DFT results

## Ru(0001) with one hcp-bound O atom per four top-layer Ru atoms (2×2 periodicity), C atom (in CH3; bonded to 3 H, and to Ru of the surface) of reacted HfCp2Me2 (split into C11H13Hf (on O) and CH3 (on Ru)), adsorbed at a surface density of 0.99 × 10¹⁴ per cm²
RPBE ΔSCF on r²SCAN+rVV10 geometries results
remark: its lab check passed, but had no case like this; other products may be lower
core-level C 1s binding energy (from the Fermi level, calibrated to one measured line): 282.68 eV

## 3C-silicon carbide, palladium dopant on a silicon site, q = +2, defect density 1×10²⁰ cm⁻³, RTA at 300 K, without phonon-carrier scattering
HSE06 (partly with r²SCAN force constants) + T-matrix and Boltzmann transport results
remark: the same calculation in r2SCAN missed its lab check on dopants that give free carriers; the defect's scattering is probably a little low; may not be converged in the phonon mesh; from a small supercell, whose images affect the defect strongly
phonon frequency (below which 50% of the heat is carried): 2.4 THz
phonon mean free path (below which 50% of the heat is carried): 1000 nm

## diamond cubic Si (space group Fd-3m), interstitial C next to interstitial F, charge 0, spin 1/2, about Cs symmetry, nucleus: F with 1 Si at 1.66 Å, part of the defect, 2.7 Å from the atom with the most spin
hybrid DFT (HSE06) results
remark: sensitive to the k-mesh; rough, as it's sensitive to the k-mesh; in a test radical the isotropic part was over 25% off the all-electron value
isotropic ¹⁹F hyperfine coupling a: -8.16 MHz
axial ¹⁹F hyperfine coupling b (A∥ = a + 2b): 1.49 MHz

## amorphous In-Ga-Zn oxide (In:Ga:Zn = 1:2:1), O atom (bonded to 1 In, 1 Ga and 1 Zn; 3.36 Å from the defect) at interstitial H (charge -1; as a hydroxyl; nearest metals In at 2.5 Å, In at 2.6 Å, In at 2.6 Å, Ga at 2.9 Å and In at 3.0 Å)
HSE06 on r²SCAN geometries results
remark: such values missed their lab check; a learned potential made the glass; it may ionize in a larger cell; metals trap two of the electrons, and in HSE06 such forms are almost never as stable as charge +1; includes a lasting rearrangement of the glass
quadrupole coupling C_Q of ¹⁷O: 6.23 MHz

## the (11-26)[1-100] symmetric tilt grain boundary in hcp Re
r²SCAN + Landauer transport results
remark: this method missed its lab check; may not be converged
specific resistance: 0.840 fΩ m²
mean electron reflection probability: 54.2 %
Landauer conductance per area: 0.6446 ×10¹⁵ S/m²

## α-AlF$_{3}$(01$\bar{1}$2) at the hexacoordinated surface site, ligand transfer F* + Al(CH3)3 → CH3* + AlF(CH3)2, which hands CH3 to a top Al atom (originally bonded to 6 F), 1.92 nm² surface cell
transition-state theory on HSE06-D3(BJ)//r²SCAN+rVV10 results
remark: r2SCAN+rVV10 missed its lab check on barriers; a higher saddle may lie on the way; a lower path may exist; much of the barrier may be the way back from a partly reacted state; the products lie above the transition state; the saddle may be that of another motion
log10 of the rate of crossing the barrier in s⁻¹ (from the gas at 1 Torr, per free site, 350 °C): -0.2
log10 of the rate constant of crossing the barrier in s⁻¹ (from the adsorbed state, 150 °C): -5.9
log10 of the rate constant of crossing the barrier in s⁻¹ (from the adsorbed state, 250 °C): -2.1
log10 of the rate constant of crossing the barrier in s⁻¹ (from the adsorbed state, 350 °C): 0.5

## Si$_{0.5}$Ge$_{0.5}$(100)-2×1 with one H saturating the dangling bond of each dimer atom, etch step (*Ge)(*GeH)(*Si)SiF + HF(g) + H2O(g) → (*GeH)(*Si)SiF2 + *GeH + H2O(g) (HF breaking the Si-Ge back bond, with H2O as the proton's relay), initial coordination shell of Si: F at 1.61 Å, Si at 2.36 Å, two Ge at 2.39 and 2.46 Å, rupture of the 2.39 Å bond, supercell area 1.22 nm²
HSE06-D3(BJ)//r²SCAN+rVV10 results
remark: not checked against measurements; one random arrangement of the alloy
co-adsorption energy of both molecules before reaction (negative if bound): -0.82 eV
reaction energy (from the separated reactants to the separated products): -0.50 eV
reaction energy (from the separated reactants to the adsorbed products, before desorption): -0.82 eV
desorption energy of the gaseous product: 0.32 eV

## α-quartz silicon dioxide (space group #154), hydrogen–hafnium complex ($\mathrm{H_{i}}$–$\mathrm{Hf_{Si}}$), in the q = -1 charge state
DFT (r2SCAN) results
remark: such values missed their lab check; the frozen core may make Si's shifts 10 to 20% too large
initial-state Si 2p binding-energy shift from the perfect crystal (one atom 2.2 Å from the defect's centre): -1.51 eV
initial-state Si 2p binding-energy shift from the perfect crystal (one atom 3.0 Å from the defect's centre): -1.29 eV
initial-state Si 2p binding-energy shift from the perfect crystal (one atom 3.5 Å from the defect's centre): -0.81 eV
initial-state Si 2p binding-energy shift from the perfect crystal (one atom 3.8 Å from the defect's centre): -1.01 eV
initial-state Si 2p binding-energy shift from the perfect crystal (one atom 4.1 Å from the defect's centre): -1.04 eV

## the gas-phase dissociation AgCl(NH3) → AgCl + NH3
CCSD(T)//ωB97X-D3(BJ) results
remark: not checked against measurements
bond dissociation energy at 0 K: 1.31 eV

## reaction Ir(CO)$_{3}$* → Ir(CO)$_{2}$* + CO* on Si-terminated IrSi(011) (axes b < a < c)
harmonic transition-state theory on rev-vdW-DF2 results
remark: this method missed its lab check on barriers
log10 of the forward rate constant in s⁻¹ (200 °C): 7.7
log10 of the forward rate constant in s⁻¹ (300 °C): 8.7
log10 of the forward rate constant in s⁻¹ (400 °C): 9.3
log10 of the backward rate constant in s⁻¹ (300 °C, per site at unit coverages): 4.1

## wurtzite-type CoO(0001) surface with a bridging OH coverage of 5.7 nm⁻² (model of the native oxide of Co), reaction [C2H3O2]* + HfCl4 → Cl* + [C2H3O2]HfCl3* at a full inhibitor layer of acetic acid (bound by AcOH + OH* → C2H3O2* + H2O; 5.7 per nm²), less one molecule per cell,, 1.40 nm² supercell
HSE06-D3(BJ)//r²SCAN+rVV10 results
remark: not checked against measurements; other bonds change too
reaction energy (from the separated reactants to the adsorbed products): -1.97 eV

## monoclinic hafnium dioxide (space group #14), hydrogen at an interstitial site, in the q = -1 charge state
DFT (PBEsol) results
distance from H to O (the 2nd nearest O): 2.13 Å
stretching force constant between H and O (the 2nd nearest O): 3.5 eV/Å²
distance from H to O (the 3rd nearest O): 2.13 Å
stretching force constant between H and O (the 3rd nearest O): 2.9 eV/Å²
distance from H to O (the 4th nearest O): 2.28 Å
stretching force constant between H and O (the 4th nearest O): 2.4 eV/Å²

## TiN (100), bare, reaction [C4H9S]* + Ru(PhEt)(Et-chd) → [C4H9S]Ru(PhEt)* + Et-chd (Ru(PhEt)(Et-chd) = (1-ethyl-1,4-cyclohexadiene)(ethylbenzene)ruthenium) at a full inhibitor layer of butanethiol (bound by BuSH → C4H9S* + ½ H2; 5.6 per nm²), less one molecule per cell,, lateral cell area 1.78 nm², under 10 Pa of gas
transition-state theory on rev-vdW-DF2//r²SCAN+rVV10 results
remark: not checked against measurements; from a constrained structure, not a true saddle; its electronic state is in doubt; the reference layer relaxed to a lower form; with estimated vibrations
Arrhenius activation energy of the reaction from the adsorbed state (250 °C): 4.60 eV
log10 of the rate constant of the reaction from the adsorbed state in s⁻¹ (250 °C): -30.4
log10 of the reaction probability per collision (250 °C): -45.1

## gas-phase reaction B(NHtBu)3 → B(NHtBu)2 + NHtBu
r²SCAN-D4//PBE0-D3(BJ) results
remark: not checked against measurements
bond dissociation enthalpy at 298 K: 432.3 kJ/mol

## amorphous phase of In-Ga-Zn-O with 1:4:1 cation stoichiometry, Zn atom (bonded to 4 O; 3.99 Å from the defect) at interstitial H (charge +1; as a hydroxyl; nearest metals Ga at 2.5 Å, Zn at 2.5 Å, In at 3.0 Å, Ga at 3.4 Å and In at 3.4 Å)
DFT (r2SCAN) results
remark: such values missed their lab check; a learned potential made the glass; the sign means little, as η is near 1
quadrupole coupling C_Q of ⁶⁷Zn: 32.9 MHz
field-gradient asymmetry η: 0.98

## BN (space group F-43m), Fe on B's site, charge +1, no free-carrier scattering, 1e20 defects/cm³
HSE06 (partly with r²SCAN force constants) + T-matrix and Boltzmann transport results
remark: the same calculation in r2SCAN missed its lab check on dopants that give free carriers; the defect's scattering is probably a little low; from a small supercell, whose images affect the defect strongly
mean phonon-defect scattering rate from the force-constant change alone (3 THz): 0.071 ns⁻¹
mean phonon-defect scattering rate from the force-constant change alone (4 THz): 0.24 ns⁻¹
mean phonon-defect scattering rate from the force-constant change alone (6 THz): 1.4 ns⁻¹
mean phonon-defect scattering rate from the force-constant change alone (8 THz): 5.4 ns⁻¹
mean phonon-defect scattering rate from the force-constant change alone (12 THz): 70 ns⁻¹
mean phonon-defect scattering rate from the force-constant change alone (16 THz): 110 ns⁻¹